Computed values

| Compound | Symmetry | System | Functional | Remark | Result |
|---|---|---|---|---|---|
| hafnium(IV) oxide | Pca21 | point defect La_Hf, total magnetic moment 3 μB for q = +2 and 2 μB for q = +1 | DFT-HSE06 | the same atoms are lower as another defect; the spin is unsure | total mass-weighted distortion ΔQ (+2/+1) 3.18 amu^½ Å; largest atomic displacement between the +2 and +1 charge states 0.28 angstrom |
| diamond cubic Si | Fd-3m | Al on Si's site next to interstitial Cr, net spin 4 μB at charge +1 and 5 μB at charge 0 | DFT-r2SCAN | - | total mass-weighted distortion ΔQ (+1/0) 0.90 amu^½ Å; largest atomic displacement between the +1 and 0 charge states 0.06 angstrom |
| low quartz (silicon(IV) oxide) | - | (F_O–Hf_Si) defect complex, spin state with total moment 0 μB for defect charge +1 and 1 μB for defect charge 0, metastable form of the defect at charge +1 | DFT-HSE06 | it has rearranged away from the named sites; one charge is never the lowest (negative U) | total mass-weighted distortion ΔQ (+1/0) 6.41 amu^½ Å; largest atomic displacement between the +1 and 0 charge states 0.78 angstrom |